{"compound": "Y2Sc3N5 (yttrium scandium nitride)", "space_group": "I4/mmm", "method": "GGA-PBEsol", "remark": "without LO-TO splitting", "highest zone-center phonon frequency [cm-1]": 628}
{"compound": "HfSnS2Se2", "space_group": "P2/m", "method": "MACE-MPA-0+D3(BJ) (machine-learned potential)", "remark": "without LO-TO splitting", "highest zone-center phonon frequency [cm-1]": 290}
{"compound": "NbMo2 intermetallic", "space_group": "P-3m1", "method": "GGA-PBE", "remark": "without LO-TO splitting", "highest zone-center phonon frequency [cm-1]": 232}
{"compound": "TiMoN2 (titanium molybdenum nitride)", "space_group": "P-6m2", "method": "GGA-PBE", "remark": "without LO-TO splitting", "highest zone-center phonon frequency [cm-1]": 581}
{"compound": "GeSb2SeTe3", "space_group": "R3m", "method": "DFT-LDA", "remark": "without LO-TO splitting", "highest zone-center phonon frequency [cm-1]": 188}
{"compound": "β-tin(IV) nitride", "method": "PBE+D3(BJ)", "remark": "without LO-TO splitting", "highest zone-center phonon frequency [cm-1]": 752}
{"compound": "Pb5S4Se", "space_group": "C2/m", "method": "MACE-MPA-0 (machine-learned potential)", "remark": "without LO-TO splitting", "highest zone-center phonon frequency [cm-1]": 214}
{"compound": "CdSnO3", "space_group": "C2/m", "method": "GGA-PBE", "remark": "without LO-TO splitting", "highest zone-center phonon frequency [cm-1]": 626}
{"compound": "ScInSe3 (scandium indium selenide)", "space_group": "P3m1", "method": "PET-OMat-S+D3(BJ) (machine-learned potential)", "remark": "without LO-TO splitting", "highest zone-center phonon frequency [cm-1]": 265}
{"compound": "TiGaSb (titanium gallium antimonide)", "space_group": "Fdd2", "method": "MACE-MPA-0 (machine-learned potential)", "remark": "without LO-TO splitting", "highest zone-center phonon frequency [cm-1]": 195}
{"compound": "Ru2Sb2TeS", "space_group": "P2_1", "method": "PET-OMat-S (machine-learned potential)", "remark": "without LO-TO splitting", "highest zone-center phonon frequency [cm-1]": 348}
{"compound": "Ga3Al2P3As2", "space_group": "Imm2", "method": "SevenNet-l3i5 (machine-learned potential)", "remark": "without LO-TO splitting", "highest zone-center phonon frequency [cm-1]": 407}
{"compound": "Rb2CaHfSe4 (rubidium calcium hafnium selenide)", "space_group": "C2/m", "method": "GGA-PBEsol", "remark": "without LO-TO splitting", "highest zone-center phonon frequency [cm-1]": 220}
{"compound": "TiMoAlC (titanium molybdenum aluminum carbide)", "space_group": "P-3m1", "method": "GGA-PBEsol", "remark": "without LO-TO splitting", "highest zone-center phonon frequency [cm-1]": 665}
{"compound": "TaReS4 (tantalum rhenium sulfide)", "space_group": "Pm", "method": "PET-OMat-S+D3(BJ) (machine-learned potential)", "remark": "without LO-TO splitting", "highest zone-center phonon frequency [cm-1]": 415}
{"compound": "HfSiC2", "space_group": "P3m1", "method": "GGA-PBEsol", "remark": "without LO-TO splitting", "highest zone-center phonon frequency [cm-1]": 782}